gas-phase ligand-exchange reaction MoBr₄ + AlCl₃ → MoBr₃Cl + AlBrCl₂ / collision-limit rate theory on ωB97M-V//ωB97X-D3(BJ) (remark: not checked against measurements; no saddle was found, and the real rate may be far lower) / log10 rate constant (upper bound, cm3 molecule-1 s-1, 100 °C, high-P limit) -9.9 / log10 rate constant (upper bound, cm3 molecule-1 s-1, 200 °C, high-P limit) -9.8 / log10 rate constant (upper bound, cm3 molecule-1 s-1, 300 °C, high-P limit) -9.7 / log10 rate constant (upper bound, cm3 molecule-1 s-1, 400 °C, high-P limit) -9.6
gas-phase ligand-exchange reaction Nb(CH₃O)₅ + Al(CH₃)₃ → Nb(CH₃O)₄(CH₃) + Al(CH₃O)(CH₃)₂ / collision-limit rate theory on PW6B95-D3(BJ)//ωB97X-D3(BJ) (remark: not checked against measurements; no saddle was found, and the real rate may be far lower; the pair may be trapped as a complex) / log10 rate constant (upper bound, cm3 molecule-1 s-1, 100 °C, high-P limit) -9.5 / log10 rate constant (upper bound, cm3 molecule-1 s-1, 200 °C, high-P limit) -9.5 / log10 rate constant (upper bound, cm3 molecule-1 s-1, 300 °C, high-P limit) -9.4 / log10 rate constant (upper bound, cm3 molecule-1 s-1, 400 °C, high-P limit) -9.4
the gas-phase protolysis Ni(acac)2 + CH3OH → Ni(CH3O)(acac) + Hacac, Hacac: acetylacetone (enol), acac: acetylacetonate / collision-limit rate theory on PW6B95-D3(BJ)//ωB97X-D3(BJ) (remark: the same calculation in ωB97M-V missed its lab check on rates; no saddle was found, and the real rate may be far lower; a ground state's spin is unsure) / log10 rate constant (upper bound, cm3 molecule-1 s-1, 100 °C, high-P limit) -22.3 / log10 rate constant (upper bound, cm3 molecule-1 s-1, 200 °C, high-P limit) -19.3 / log10 rate constant (upper bound, cm3 molecule-1 s-1, 300 °C, high-P limit) -17.3 / log10 rate constant (upper bound, cm3 molecule-1 s-1, 400 °C, high-P limit) -15.9
gas-phase ligand-exchange reaction AlH(CH₃)₂ + Zn(C₂H₅)₂ → Al(C₂H₅)(CH₃)₂ + ZnH(C₂H₅) / collision-limit rate theory on CCSD(T)//ωB97X-D3(BJ) (remark: not checked against measurements; no saddle was found, and the real rate may be far lower) / log10 rate constant (upper bound, cm3 molecule-1 s-1, 100 °C, high-P limit) -9.5 / log10 rate constant (upper bound, cm3 molecule-1 s-1, 200 °C, high-P limit) -9.4 / log10 rate constant (upper bound, cm3 molecule-1 s-1, 300 °C, high-P limit) -9.4 / log10 rate constant (upper bound, cm3 molecule-1 s-1, 400 °C, high-P limit) -9.4
gas-phase reaction CH3CH2OH + Si(O)(OSiH3)2 → Si(OH)(OSiH3)2(OCH2CH3), second reactant: a molecular model of a silanone, which is an Si=O; surface modeled: silica / collision theory for hard spheres 5 Å across (remark: not checked against measurements; no saddle was found, and the real rate may be far lower) / log10 rate constant (upper bound, cm3 molecule-1 s-1, 100 °C, high-P limit) -9.4 / log10 rate constant (upper bound, cm3 molecule-1 s-1, 200 °C, high-P limit) -9.4 / log10 rate constant (upper bound, cm3 molecule-1 s-1, 300 °C, high-P limit) -9.3 / log10 rate constant (upper bound, cm3 molecule-1 s-1, 400 °C, high-P limit) -9.3
exchange reaction RhCl(CO)₂(g) + Al(N(CH₃)₂)3(g) → Rh(N(CH₃)₂)(CO)₂(g) + Al(N(CH₃)₂)2Cl(g) / collision-limit rate theory on ωB97M-V//ωB97X-D3(BJ) (remark: not checked against measurements; no saddle was found, and the real rate may be far lower; the pair may be trapped as a complex) / log10 rate constant (upper bound, cm3 molecule-1 s-1, 100 °C, high-P limit) -9.6 / log10 rate constant (upper bound, cm3 molecule-1 s-1, 200 °C, high-P limit) -9.6 / log10 rate constant (upper bound, cm3 molecule-1 s-1, 300 °C, high-P limit) -9.6 / log10 rate constant (upper bound, cm3 molecule-1 s-1, 400 °C, high-P limit) -9.5
protonolysis channel of the gas-phase ScCl₃ + CH₃CH(CH₃)OH reaction leading to Sc(CH₃CH(CH₃)O)Cl₂ + HCl / collision-limit rate theory on r2SCAN-D4//ωB97X-D3(BJ) (remark: the same calculation in ωB97M-V missed its lab check on rates; no saddle was found, and the real rate may be far lower; the pair may be trapped as a complex) / log10 rate constant (upper bound, cm3 molecule-1 s-1, 100 °C, high-P limit) -11.6 / log10 rate constant (upper bound, cm3 molecule-1 s-1, 200 °C, high-P limit) -11.3 / log10 rate constant (upper bound, cm3 molecule-1 s-1, 300 °C, high-P limit) -11.2 / log10 rate constant (upper bound, cm3 molecule-1 s-1, 400 °C, high-P limit) -11.0
gas-phase ligand-exchange reaction InF₃ + AlH₃ → InHF₂ + AlH₂F / collision theory for hard spheres 5 Å across (remark: not checked against measurements; no saddle was found, and the real rate may be far lower; the pair may be trapped as a complex) / log10 rate constant (upper bound, cm3 molecule-1 s-1, 100 °C, high-P limit) -9.4 / log10 rate constant (upper bound, cm3 molecule-1 s-1, 200 °C, high-P limit) -9.3 / log10 rate constant (upper bound, cm3 molecule-1 s-1, 300 °C, high-P limit) -9.3 / log10 rate constant (upper bound, cm3 molecule-1 s-1, 400 °C, high-P limit) -9.2
silyl-transfer reaction ScCl₃ + SiH₂Cl₂ → Sc(SiHCl₂)Cl₂ + HCl in the gas phase / collision-limit rate theory on PW6B95-D3(BJ)//ωB97X-D3(BJ) (remark: not checked against measurements; no saddle was found, and the real rate may be far lower; a second search found a slower path, over a saddle) / log10 rate constant (upper bound, cm3 molecule-1 s-1, 100 °C, high-P limit) -30.2 / log10 rate constant (upper bound, cm3 molecule-1 s-1, 200 °C, high-P limit) -25.9 / log10 rate constant (upper bound, cm3 molecule-1 s-1, 300 °C, high-P limit) -23.0 / log10 rate constant (upper bound, cm3 molecule-1 s-1, 400 °C, high-P limit) -21.0
homogeneous gas-phase protolytic reaction between CoCl₂ and N₂H₄ producing Co(NH₂NH)Cl and HCl / collision-limit rate theory on PW6B95-D3(BJ)//ωB97X-D3(BJ) (remark: the same calculation in ωB97M-V missed its lab check on rates; no saddle was found, and the real rate may be far lower; the pair may be trapped as a complex) / log10 rate constant (upper bound, cm3 molecule-1 s-1, 100 °C, high-P limit) -18.3 / log10 rate constant (upper bound, cm3 molecule-1 s-1, 200 °C, high-P limit) -16.2 / log10 rate constant (upper bound, cm3 molecule-1 s-1, 300 °C, high-P limit) -14.8 / log10 rate constant (upper bound, cm3 molecule-1 s-1, 400 °C, high-P limit) -13.9
protonolysis channel of the gas-phase Al(CH₃)₂Cl + HN(CH₃)₂ reaction leading to Al(N(CH₃)₂)(CH₃)₂ + HCl / collision-limit rate theory on PW6B95-D3(BJ)//ωB97X-D3(BJ) (remark: the same calculation in ωB97M-V missed its lab check on rates; no saddle was found, and the real rate may be far lower; the pair may be trapped as a complex) / log10 rate constant (upper bound, cm3 molecule-1 s-1, 100 °C, high-P limit) -21.7 / log10 rate constant (upper bound, cm3 molecule-1 s-1, 200 °C, high-P limit) -19.4 / log10 rate constant (upper bound, cm3 molecule-1 s-1, 300 °C, high-P limit) -17.9 / log10 rate constant (upper bound, cm3 molecule-1 s-1, 400 °C, high-P limit) -16.8
gas-phase ligand exchange InCp + AlH3 → InH + AlH2Cp / collision-limit rate theory on ωB97M-V//ωB97X-D3(BJ) (remark: not checked against measurements; no saddle was found, and the real rate may be far lower; one step's saddle wasn't found in DFT) / log10 rate constant (upper bound, cm3 molecule-1 s-1, 100 °C, high-P limit) -19.4 / log10 rate constant (upper bound, cm3 molecule-1 s-1, 200 °C, high-P limit) -17.2 / log10 rate constant (upper bound, cm3 molecule-1 s-1, 300 °C, high-P limit) -15.7 / log10 rate constant (upper bound, cm3 molecule-1 s-1, 400 °C, high-P limit) -14.6
gas-phase ligand-exchange reaction ScBr₃ + Zn(C₂H₅)₂ → Sc(C₂H₅)Br₂ + Zn(C₂H₅)Br / collision-limit rate theory on ωB97M-V//ωB97X-D3(BJ) (remark: not checked against measurements; no saddle was found, and the real rate may be far lower) / log10 rate constant (upper bound, cm3 molecule-1 s-1, 100 °C, high-P limit) -11.1 / log10 rate constant (upper bound, cm3 molecule-1 s-1, 200 °C, high-P limit) -10.7 / log10 rate constant (upper bound, cm3 molecule-1 s-1, 300 °C, high-P limit) -10.4 / log10 rate constant (upper bound, cm3 molecule-1 s-1, 400 °C, high-P limit) -10.1
gas-phase ligand-exchange reaction AlH(CH₃)₂ + Al(C₂H₅)₃ → AlH(C₂H₅)(CH₃) + Al(C₂H₅)₂(CH₃) / collision theory for hard spheres 5 Å across (remark: not checked against measurements; no saddle was found, and the real rate may be far lower) / log10 rate constant (upper bound, cm3 molecule-1 s-1, 100 °C, high-P limit) -9.5 / log10 rate constant (upper bound, cm3 molecule-1 s-1, 200 °C, high-P limit) -9.4 / log10 rate constant (upper bound, cm3 molecule-1 s-1, 300 °C, high-P limit) -9.4 / log10 rate constant (upper bound, cm3 molecule-1 s-1, 400 °C, high-P limit) -9.4
the gas-phase protolysis ZrCl4 + HCOOH → Zr(HCOO)Cl3 + HCl / collision-limit rate theory on CCSD(T)//ωB97X-D3(BJ) (remark: the same calculation in ωB97M-V missed its lab check on rates; no saddle was found, and the real rate may be far lower) / log10 rate constant (upper bound, cm3 molecule-1 s-1, 100 °C, high-P limit) -9.6 / log10 rate constant (upper bound, cm3 molecule-1 s-1, 200 °C, high-P limit) -9.6 / log10 rate constant (upper bound, cm3 molecule-1 s-1, 300 °C, high-P limit) -9.6 / log10 rate constant (upper bound, cm3 molecule-1 s-1, 400 °C, high-P limit) -9.6
gas-phase ligand-exchange reaction NbI₅ + Zn(C₂H₅)₂ → Nb(C₂H₅)I₄ + Zn(C₂H₅)I / collision theory for hard spheres 5 Å across (remark: not checked against measurements; no saddle was found, and the real rate may be far lower; one step's saddle wasn't found in DFT) / log10 rate constant (upper bound, cm3 molecule-1 s-1, 100 °C, high-P limit) -9.7 / log10 rate constant (upper bound, cm3 molecule-1 s-1, 200 °C, high-P limit) -9.6 / log10 rate constant (upper bound, cm3 molecule-1 s-1, 300 °C, high-P limit) -9.6 / log10 rate constant (upper bound, cm3 molecule-1 s-1, 400 °C, high-P limit) -9.5